Computed values

crystal; symmetry; system; functional; longest center-to-vertex distance in the Si coordination polyhedron [Å]; ⟨ε⊥⟩ [%]
calcium magnesium silicide (CaMgSi); Pnma; +2.4% [001] uniaxial strain; DFT-PBE; 3.208; -0.507
K2BaSi4; Ima2; +1.6% uniaxial strain along [010]; DFT-PBE; 2.469; -0.541